DFT results

## PtTi4N3 (R-3m)
DFT-r2SCAN results
V/N: 11.1 A^3/atom

## Sc2TiAl (P3m1)
DFT-r2SCAN results
V/N: 20.3 A^3/atom

## MnAl4O8 (P21/c)
DFT-HSE06 results
V/N: 8.6 A^3/atom

## SrYCuFeO5 (P4mm)
r2SCAN+U results
V/N: 12.4 A^3/atom

## Ni3BiN (I-4m2)
r2SCAN+rVV10 results
V/N: 15.4 A^3/atom

## Rb13Fe17O32 (I-4)
DFT-HSE06 results
V/N: 16.9 A^3/atom

## LaMgTiN3 (I4mm)
DFT-r2SCAN results
V/N: 13.5 A^3/atom

## TiSiOF6 (P1)
r2SCAN+rVV10 results
V/N: 12.7 A^3/atom

## Ga5Ge2 (Cmmm)
DFT-r2SCAN results
V/N: 19.6 A^3/atom

## Zn2In2NbN5 (R-3m)
DFT-r2SCAN results
V/N: 12.1 A^3/atom

## Al2MoSe4 (P-1)
r2SCAN+rVV10 results
V/N: 23.1 A^3/atom

## AgGa2ZrO6 (Pc)
DFT-r2SCAN results
V/N: 11.5 A^3/atom